Within ωB97M-V/SMD//B3LYP-D4, the aqueous cleavage of the Hf-O bond of Hf(OH)3-OAl(OH)2(H2O) (a cluster model of doped or mixed HfO2) by H3PO4 (3 further explicit waters, etchant at 1 mol/L, a path on which the metal first binds the new group) (remark: this method missed its lab check; the change with temperature is unreliable; the metal has fewer neighbors than in many solids, so may react far more easily than its film; the metal may hold too few waters; ωB97M-V's barriers on metals are below measured ones; forms with a further bridge, which can be much lower, were left out) is found to have an effective activation Gibbs energy at 80 °C (maximum rise above the lowest preceding minimum, reactants included) of 67.1 kJ/mol, a common logarithm of the transition-state theory (TST) rate per bond per second in 1 molar etchant at 80 °C of 2.9, an effective activation Gibbs energy at 160 °C (maximum rise above the lowest preceding minimum, reactants included) of 68.7 kJ/mol and a common logarithm of the transition-state theory (TST) rate per bond per second in 1 molar etchant at 160 °C of 4.7.
Within ωB97M-V/SMD//B3LYP-D4, aqueous Ga-O scission with H2PO4⁻ as the etching species (Ga(OH)2(H2O)-OGa(OH)2(H2O) cluster for Ga2O3) (3 further explicit waters, etchant at 1 mol/L, a path on which the metal first binds the new group) (remark: this method missed its lab check; the change with temperature is unreliable; the metal has fewer neighbors than in many solids, so may react far more easily than its film; the metal may hold too few waters; ωB97M-V's barriers on metals are below measured ones; forms with a further bridge, which can be much lower, were left out) is found to have an effective activation Gibbs energy at 80 °C (maximum rise above the lowest preceding minimum, reactants included) of 22.9 kJ/mol, a common logarithm of the transition-state theory (TST) rate per bond per second in 1 molar etchant at 80 °C of 9.5, an effective activation Gibbs energy at 160 °C (maximum rise above the lowest preceding minimum, reactants included) of 35.6 kJ/mol and a common logarithm of the transition-state theory (TST) rate per bond per second in 1 molar etchant at 160 °C of 8.7.
Within ωB97M-V/SMD//B3LYP-D4, the aqueous oxidation of the Ge-H bond of Ge(SiH3)3-H (a cluster model of SiGe) by HO2⁻ (3 further explicit waters, etchant at 1 mol/L, one-step oxidation) (remark: this method missed its lab check; the change with temperature is unreliable; probably too high, as this functional overestimates saddles with a long O-O bond; ωB97M-V's barriers for Ge and SiGe are far above those from measured etch rates) is found to have an effective activation Gibbs energy at 80 °C (maximum rise above the lowest preceding minimum, reactants included) of 135.0 kJ/mol and a common logarithm of the transition-state theory (TST) rate per bond per second in 1 molar etchant at 80 °C of -7.1.
aqueous-phase scission of the germanium–tin bond in GeF3-SnH3 (a molecular model for GeSn) by HF (3 further explicit waters, etchant at 1 mol/L, associative path) was studied in ωB97M-V/SMD//B3LYP-D4 (remark: this method missed its lab check; the change with temperature is unreliable), where its effective activation Gibbs energy at 80 °C (maximum rise above the lowest preceding minimum, reactants included) equals 198.7 kJ/mol and its common logarithm of the transition-state theory (TST) rate per bond per second in 1 molar etchant at 80 °C equals -16.5.
Within ωB97M-V/SMD//B3LYP-D4, Si–F bond scission by OH⁻(aq) in the Si(SiH3)3–F cluster representing a halogen-etched Si surface (no further explicit waters, etchant at 1 mol/L, associative path) (remark: this method missed its lab check; the change with temperature is unreliable; with so few waters the separated reactants lie too high, so the etchant seems too reactive) is found to have an effective activation Gibbs energy at 80 °C (maximum rise above the lowest preceding minimum, reactants included) of 31.3 kJ/mol and a common logarithm of the transition-state theory (TST) rate per bond per second in 1 molar etchant at 80 °C of 8.2.
the aqueous cleavage of the Si-O bond of Si(OH)-O at a bridgehead of the cage Si(OSiH2O)3SiH (a cluster model of SiO2) by HF with H3O⁺ (3 further explicit waters, etchant at 1 mol/L, its parts already together, associative path) was studied in ωB97M-V/SMD//B3LYP-D4 (remark: this method missed its lab check; the change with temperature is unreliable), where its effective activation Gibbs energy at 80 °C (maximum rise above the lowest preceding minimum, reactants included) equals 82.4 kJ/mol and its log10 of the reaction rate per bond in 1/s from the Eyring equation at 80 °C with the preassociated etchant complex at 1 M equals 0.7.
Within ωB97M-V/SMD//B3LYP-D4, the reaction of the silicon oxynitride model cluster Si(NHSiH3)(OSiH3)(OH)-OSiH3 with aqueous F⁻ to break the Si–O bond (3 further explicit waters, etchant at 1 mol/L, associative path) (remark: this method missed its lab check; the change with temperature is unreliable) is found to have an effective activation Gibbs energy at 80 °C (maximum rise above the lowest preceding minimum, reactants included) of 79.2 kJ/mol and a common logarithm of the transition-state theory (TST) rate per bond per second in 1 molar etchant at 80 °C of 1.2.
Within ωB97M-V/SMD//B3LYP-D4, Ge–H bond rupture by H2O attack on the Ge model cluster GeH(GeH3)2–H in liquid water (3 further explicit waters, in pure water, direct path with no adduct) (remark: this method missed its lab check; the change with temperature is unreliable; ωB97M-V's barriers for Ge and SiGe are far above those from measured etch rates) is found to have an effective activation Gibbs energy at 80 °C (maximum rise above the lowest preceding minimum, reactants included) of 198.7 kJ/mol, a base-10 logarithm of the per-bond Eyring rate (s⁻¹) in neat water at 80 °C of -16.5, an effective activation Gibbs energy at 160 °C (maximum rise above the lowest preceding minimum, reactants included) of 212.7 kJ/mol and a base-10 logarithm of the per-bond Eyring rate (s⁻¹) in neat water at 160 °C of -12.7.